Q: What does r2SCAN+rVV10 give for antipolar orthorhombic (Pbca) Hf0.5Zr0.5O2 with Ca on 6.25% of the cation sites and compensating vacancies on 3.12% of the O sites (clamped to the polar phase's (111) plane at +2% biaxial strain, in its own lowest orientation, one quasi-random Hf15Zr15Ca2O62 cell)?
A: The ECN(O) is 3.4 and the mean bond length around O is 2.150 Å.

Task: estimate the harmonic transition-state theory on RPBE//rev-vdW-DF2 result for the reaction Pt(CH3)3(Cp)* → Pt(cyclo[CCHCHCHCH])(CH3)3* + H* on Si-terminated PtSi(011) (axes b < a < c) precovered with 5.7 Cl per nm² (1.58 nm² cell) (remark: the surface itself rearranges; the layer rearranges into a higher form than its reference, and a lower one may exist; may be too fast, as any rise to the separated fragments isn't counted).
Answer: common logarithm of the reaction probability per surface collision from the gas phase at 300 °C, layer blocking not included -29.6

Q: What does HISS give for near-interfacial oxygen vacancy in the Al2SiO5/GaN(0001) system (Al2SiO5/GaN interface #1 (Ga-polar, (0001)), 2.6 Å on the amorphous Al2SiO5 side, bonded to 2 Si) (remark: one site in one model; a nearby site is lower; a lower state of another sort isn't counted; includes a wider rearrangement of the stack; not converged with the cell's size; a lower structure may be missing; the same calculation in HSE06 missed its lab check)?
A: The effective electron correlation energy, U_eff, of the defect in charge state +1 is -0.15 eV.

Task: estimate the DFT-r2SCAN result for a substitutional Bi impurity at the B site in Al7BN8 (Cm) (ordered alloy) (remark: this charge state isn't settled).
Answer: Bader charge on Bi for defect charge state q = -4 -0.71 e